Simulation summary

[optB88-vdW//r²SCAN+rVV10] methylated amorphous SiO2 with 2.8 Si-CH3/nm² and 1.4 OH/nm² (model of SiOCH), reaction CoCp(CO)2 → Co(C5H5)(CO)* + CO (CoCp(CO)2 = dicarbonyl(cyclopentadienyl)cobalt) at a full inhibitor layer of bis(dimethylamino)dimethylsilane (bound by SiMe2(NMe2)2 + H* → SiC4H12N* + C2H7N; 0.7 per nm²), simulation cell cross-section 1.45 nm² (remark: not checked against measurements; one patch of a glass that a learned potential made; the slab may have a lower form): transition-state energy relative to the separated reactants = 1.72 eV, activation energy from the adsorbed state = 2.46 eV, ΔE‡ shift of the TS level by the inhibitor (inhibited − uninhibited, best site on each) = 0.70 eV, reaction energy to the adsorbed products, relative to the separated reactants = 1.53 eV, ΔEr for non-interacting reactants going to non-interacting products = 1.72 eV
[ωB97M-V//ωB97X-D3(BJ)] gas-phase dissociative electron attachment e⁻ + La(iPrCp)2 → La(iPrCp) + iPrCp⁻ (remark: not checked against measurements; a ground state's spin is unsure; spin-contaminated): thermodynamic energy threshold E_thr at 0 K = 2.57 eV
[r²SCAN+rVV10] Cu(100) with a terrace I coverage of 3.9 nm⁻², etch step *CuI + *I → CuI2(g) (the Cu is an adatom, and takes I from the terrace), 1.01 nm^2 surface supercell (remark: not checked against measurements): forward activation energy = 0.02 eV, reverse activation energy from the adsorbed products = 0.03 eV
[ωB97M-V//ωB97X-D3(BJ)] gaseous InF3(SMe2), name: (dimethyl sulfide)trifluoroindium: S 3p character of the orbital vacated on vertical ionization = 70 %, F 2p character of the orbital vacated on vertical ionization = 12 %, H 1s character of the orbital vacated on vertical ionization = 10 %, root-mean-square orbital radius r_rms of the electron removed by vertical ionization = 1.9 Å
[RPBE on rescaled r²SCAN geometries] cubic titanium mononitride (Fm-3m, #225), one H atom captured by the N monovacancy (remark: not checked against measurements): log₁₀ cv for 50% H trapping at 100 °C (cv in vacancies per host atom) = -37.0, log₁₀ cv for 50% H trapping at 400 °C (cv in vacancies per host atom) = -20.5, log₁₀ cv for 50% H trapping at 800 °C (cv in vacancies per host atom) = -12.8
[r²SCAN+rVV10] anatase-type TiO2 with Ti-site co-doping by 2 Al and 1 Mo per 16 formula units, stress-free P-4m2 cell, most stable atomic arrangement found, axes from the ideal anatase unit cell (a ≤ b) (remark: not checked against measurements): lattice constant a = 3.759 Å, cell parameter along the b axis = 3.759 Å, cell length c = 9.499 Å, volume per f.u. = 33.56 Å^3
[r²SCAN+rVV10] F/Si(100)-(2×1) with F-Si-Si-F dimers, etch step F2(g) → F (on a further Si and a further Si) + F (on a further Si), with the surface's Si-Si parted (the first reaction of F2 near the Si-O back bond of (*O)2(*SiF)SiF; O inserted in two of its back bonds), supercell cross-section 1.18 nm² (remark: the saddle may be that of another motion; so low a frequency is only rough): transition-state imaginary frequency ν‡ (lower limit) = 71 1/cm
[HSE06 ΔSCF on r²SCAN geometries] amorphous mixed oxide of indium, gallium and zinc in the atomic proportions 2:1:3, hydroxyl's O at interstitial H (charge +1) (remark: a learned potential made the glass; without the cell's charged background, about 0.2 eV higher per unit of positive charge; some sites include a lasting rearrangement of the glass): average O 1s chemical shift from the mean oxygen binding energy in the defect-free film (8 sites) = 1.37 eV, shift in O 1s core-electron binding energy (ΔCEBE) from the O average of the film without defects, minimum of 8 sites = 0.89 eV, Eb(O 1s, highest of 8 sites) − Eb(O 1s, defect-free film mean) = 2.27 eV